1. clean (100)-oriented TiN surface, reaction C6H9* + H2 → BuCCH + H* at a full inhibitor layer of 1-hexyne (bound by BuCCH → C6H9* + ½ H2; 5.6 per nm²), 1.78 nm² cell, gas at 10 Pa: transition-state theory on optB88-vdW//r2SCAN+rVV10 (remark: r2SCAN+rVV10 missed its lab check on layers' densities and losses; may be too slow, as its settled product isn't used) Arrhenius activation energy of the reaction from the adsorbed state (250 °C) 0.59 eV, log10 of the rate constant of the reaction from the adsorbed state in s⁻¹ (250 °C) 6.4, log10 of the reverse rate constant in s⁻¹ (250 °C) 11.7, Arrhenius activation energy of desorption of the gaseous product (250 °C) 1.51 eV, log10 of the rate constant of desorption of the gaseous product in s⁻¹ (250 °C) 3.9, log10 of the reaction probability per collision (250 °C) -14.3
2. a-HfO<sub>2</sub> with a surface OH coverage of 6.7 per nm², tetrakis(dimethylamido)hafnium adsorbed on a full inhibitor layer of benzotriazole (bound by benzotriazole + OH* → C6H4N3* + H2O; 4.2 per nm²), 1.19 nm² cell, gas at 10 Pa: transition-state theory on r2SCAN+rVV10 (remark: not checked against measurements; one patch of a glass that a learned potential made; with estimated vibrations) log10 of the equilibrium fractional coverage by the intact molecule, ignoring reactions (250 °C) -7.9
3. clean (0001) surface of ruthenium, reaction Ru(EtCp)2 → C14H17Ru* + H* (by C-H scission; Ru(EtCp)2 = bis(ethylcyclopentadienyl)ruthenium) at a full inhibitor layer of FC6H4NH2 (bound by FC6H4NH2 → C6H5NF* + ½ H2; 2.5 per nm²), less one molecule per cell,, 1.57 nm² cell, gas at 10 Pa: transition-state theory on optB88-vdW//r2SCAN+rVV10 (remark: not checked against measurements; with estimated vibrations) Arrhenius activation energy of the reaction from the adsorbed state (250 °C) 0.51 eV, log10 of the rate constant of the reaction from the adsorbed state in s⁻¹ (250 °C) 7.9, log10 of the reverse rate constant in s⁻¹ (250 °C) 7.5, log10 of the reaction probability per collision (250 °C) -0.3
4. clean (111) surface of copper, reaction [C4H9S]* + SiH3(NSi2H6) → NSi2H6* + [C4H9S]SiH3 at a full inhibitor layer of butanethiol (bound by BuSH → C4H9S* + ½ H2; 6.1 per nm²), less one molecule per cell,, 1.48 nm² cell, gas at 10 Pa: transition-state theory on r2SCAN+rVV10 (remark: not checked against measurements; an unconfirmed saddle; other bonds change too; with estimated vibrations) log10 of the prefactor of the reaction from the adsorbed state in s⁻¹ (250 °C) 10.0, log10 of the rate constant of the reaction from the adsorbed state in s⁻¹ (250 °C) -9.2